DFT-PBE predicts that the point defect Ag_Hg in ordered Cd0.5Hg0.25Zn0.25Se (P1) (1-in-4 replacement) has a substitution energy of 0.8 eV. r²SCAN+D3(BJ) predicts that HfZr2S2Se2Te2 (C2) has a lattice parameter a of 6.588 Å, a lattice constant b of 11.41 Å and a lattice parameter c of 6.510 Å.